Calculated properties

With DFT (r2SCAN), we obtain for Hf3MoTc2Ge3 (Amm2) a logarithmic mean energy of the phonons that couple in r2SCAN of 15.2 meV, a London penetration depth without defects in r2SCAN of 106 nm, a coherence length without defects in r2SCAN of 471 nm and a product of λ and the phonons' mean square energy in r2SCAN of 139 meV². With r2SCAN, of the electrons alone, we obtain for ZrCl4 (Imma) a birefringence of 0.230 and a refractive index of 1.820. With hybrid DFT (HSE06), we obtain for NdNbO4 (neodymium orthoniobate) (C2/c) (remark: 4f levels left out) a calculated least direct gap of 5.35 eV. With the Wannier-Mott model (on r2SCAN's masses and permittivity), we obtain for RaSe (radium selenide) (Cmcm) a radius of the exciton by the Wannier-Mott model of 11.0 Å and a binding energy of the exciton by the Wannier-Mott model of 0.123 eV. With DFT (r2SCAN), we obtain for Pt3Sc2Ti (Immm) a volume of 17.6 Å³/atom. With DFT (r2SCAN), we obtain for ThPtAu (Cmcm) a volume of 22.4 Å³/atom. Calculations on Laves phase Cu3Mg2Si with r2SCAN, for the best-conducting or the mean polarisation yield an energy of the lowest plasmon for the best-conducting or the mean polarisation of 16.06 eV. With DFT (PBEsol), we obtain for rock-salt LuSe (Fm-3m) a phonon-limited resistivity at 300 K of 34.0 μΩ cm. Calculations on BSn3Zr5 (P63/mcm) with PBEsol, quasi-harmonic to first order yield a mean linear thermal expansion at 300 K by PBEsol of 7.8 10⁻⁶/K, a mean linear thermal expansion from 300 to 1000 K by PBEsol of 8.2 10⁻⁶/K, a mean Grüneisen parameter at 300 K by PBEsol of 1.44 and a thermal pressure coefficient at 300 K by PBEsol of 2.80 MPa/K. Calculations on Zr6IrPb2 (P-62m) with DFT (r2SCAN) yield an energy above competing phases of -5 meV/atom. With Boltzmann equation in PBEsol, we obtain for Ba3N2O3W (I4cm) (temperature: 300) a mean lattice thermal conductivity at 300 K by the Boltzmann equation in PBEsol of 1.09 W/(m K). With the Bethe-Salpeter equation (on r2SCAN's bands), we obtain for Na2O3Sr2 (R-3m) a binding energy of the lowest singlet exciton by the Bethe-Salpeter equation of 0.562 eV, a height of the first bright exciton above the lowest singlet of 0.000 meV, a total oscillator strength of the first bright exciton of 3.17 per nm³ and a best-polarised oscillator strength of the first bright exciton of 4.8 per nm³. Calculations on VO2(OH) (metavanadic acid) (Cc) with r2SCAN+rVV10 yield a static permittivity of 28.6. With DFT (r2SCAN), we obtain for BaSrGa2 (Amm2) an energy of formation of -0.45 eV/atom. Calculations on NaSH (sodium bisulfide) (P4mm) with r2SCAN+rVV10, averaged at 300 K yield a mean hole mass of 1.44 mₑ. Calculations on D024 HfPt3 with DFT (r2SCAN) yield an energy of formation of -1.15 eV/atom. When HfPt3 (P63/mmc) is measured, the formation enthalpy is -513 kJ/mol (298 K).